Task: estimate the RPBE//r2SCAN+rVV10 result for the removal of one surface atom as AlCl3(g) on AlN(0001), with OH on three in four of the top Al atoms and H2O on the rest, after adsorbing 6.0 HCl per nm² (1.00 nm² cell) (remark: not checked against measurements; a rebuilt layer, which a real surface needn't reach; an upper bound; the polar slab has an unscreened field; the starting surface has a lower form).
Answer: removal energy at the easiest site found, with any ligands taken from the surface 1.39 eV

Q: What does LAK ΔSCF on r2SCAN geometries give for an O atom (neighbours Ga at 1.84 Å (which has 4 O), Ga at 1.89 Å (4 O), Ga at 1.96 Å (4 O); 1.68 Å from the defect) at an O vacancy holding two H (charge 0; as two H on metals; the missing O was bonded to 3 Ga; nearest metals Ga at 1.7 Å, Ga at 1.9 Å, Ga at 2.0 Å, Ga at 3.2 Å and Zn at 3.2 Å) in amorphous gallium zinc oxide with an atomic Ga:Zn ratio of 5:1 (remark: not checked against measurements; a learned potential made the glass; includes a lasting rearrangement of the glass)?
A: The O 1s BE shift vs. mean O BE of the defect-free film is 1.05 eV.

Q: What does ωB97X-D3(BJ) give for the gas-phase abstraction Ir(MeCp)(chd) + F → Ir(cyclo[CH2CHCHCHCHCH])(MeCp) + HF (chd: 1,3-cyclohexadiene)?
A: The ΔrS(298 K, 1 bar) is 24.5 J/(mol K) and the vibrational zero-point term in ΔrH is -13.7 kJ mol⁻¹.

Task: estimate the transition-state theory on RPBE with r2SCAN+rVV10's prefactor result for a single Au adatom at a close-packed step of Au(100) (remark: the same calculation in r2SCAN+rVV10 missed its lab check on barriers).
Answer: step-edge diffusion hop rate per path along the lower side of the step at 25 °C 6.3e+06 s⁻¹, step-edge diffusion hop rate per path along the lower side of the step at 100 °C 8.4e+07 s⁻¹, step-edge diffusion hop rate per path along the lower side of the step at 250 °C 1.6e+09 s⁻¹ and step-edge diffusion hop rate per path along the lower side of the step at 400 °C 8.3e+09 s⁻¹

Task: estimate the r2SCAN+rVV10 result for a parallel bilayer of MgBr2 on SnSe2 in AbC CaB stacking (anion positions in capital letters, lowest plane first, strained to remove the lattice mismatch) (remark: not checked against measurements).
Answer: energy difference ΔE from the AbC AbC configuration 58.87 meV per unit cell, perpendicular distance between facing atomic planes of neighbouring layers 3.902 Å and electrostatic potential jump from the vacuum below to the vacuum above 46.8 mV

Q: What does transition-state theory on r2SCAN+rVV10 give for the ligand transfer F* + AlCl(CH3)2 → CH3* + AlFCl(CH3), which hands CH3 to a top Hf atom (originally bonded to 6 F; already with 2 CH3 in place of as many F) on HfF4(100) (1.52 nm² cell) (remark: this method missed its lab check on barriers; a lower path may exist; the barrier may be largely the molecule's release from another site; the products lie above the transition state)?
A: The log10 of the pseudo-first-order rate constant in s⁻¹ per free site, from the gas at 1 Torr and 350 °C is -6.2, the log10 k_ads→TS (s⁻¹) at 150 °C, adsorbed state as reactant is -13.0, the log10 k_ads→TS (s⁻¹) at 250 °C, adsorbed state as reactant is -8.3 and the log10 k_ads→TS (s⁻¹) at 350 °C, adsorbed state as reactant is -5.1.

Q: What does HSE06 give for Co on Hf's site in HfSiO4 in I41/amd (charge +1, spin 3, about C1 symmetry, nucleus: Si with 4 O at 1.59 to 1.67 Å, 3.34 Å from the atom with the most spin) (remark: a lower, rearranged state exists; the ground state is unsure; the isotropic part lacks core polarization)?
A: The smallest-magnitude principal value of the ²⁹Si hyperfine tensor is 4.33 MHz, the ²⁹Si hyperfine parameter A2 (principal values ordered by magnitude) is 4.95 MHz and the largest-magnitude principal value of the ²⁹Si hyperfine tensor is 5.23 MHz.

Task: estimate the LAK on r2SCAN geometries result for an O atom (bonded to 2 Ga and 1 Zn; 2.82 Å from the defect) at an O vacancy holding one H (charge +1; as H on metal; the missing O was bonded to 2 Ga and 2 Zn; nearest metals Zn at 1.9 Å, Ga at 1.9 Å, Zn at 2.4 Å, Ga at 2.4 Å and Zn at 3.4 Å) in amorphous Ga-Zn oxide (Ga:Zn = 2:1) (remark: such values missed their lab check; a learned potential made the glass).
Answer: C_Q(¹⁷O) 4.94 MHz

Task: estimate the r2SCAN+rVV10//rev-vdW-DF2 result for the reaction Hf(NH2)CpCl* → Hf(NH2)Cl* + (Cp)* on Hf/N-terminated HfN(100) (remark: the same calculation in rev-vdW-DF2 missed its lab check; a much lower path may exist).
Answer: forward barrier Ea,fwd, referenced to the adsorbed reactant 1.36 eV

Task: estimate the r2SCAN result for an Ag-for-Cd substitution in sphalerite-type cadmium telluride (charge -1, atom: Cd with 4 Te at 2.80 to 2.85 Å, 4.6 Å from the defect).
Answer: ground-state partial charge on cadmium from Bader analysis 0.59 e and Δq_Bader(Cd) relative to the pristine bulk -0.01 e

Q: What does DLPNO-CCSD(T)/CBS//B3LYP-D4 plus ωB97M-V/SMD solvation give for the aqueous oxidation of the Si-Si bond of SiH3-SiH3 (a cluster model of silicon) by HO2⁻ (1 further explicit water, etchant at 1 mol/L, multistep oxidation) (remark: this method missed its lab check; the change with temperature is unreliable; with so few waters the barrier may be far off)?
A: The log10(k_Eyring/s⁻¹) per bond at 80 °C with 1 mol/L etchant is 7.2.

Task: estimate the LAK on r2SCAN geometries result for an O atom (bonded to 3 In; 3.64 Å from the defect) at interstitial H (charge +1; as a hydroxyl; nearest metals Zn at 2.4 Å, In at 2.6 Å, In at 2.8 Å, In at 2.8 Å and In at 3.4 Å) in amorphous indium zinc oxide with an atomic In:Zn ratio of 2:1 (remark: such values missed their lab check; a learned potential made the glass; includes a lasting rearrangement of the glass).
Answer: C_Q(¹⁷O) 4.20 MHz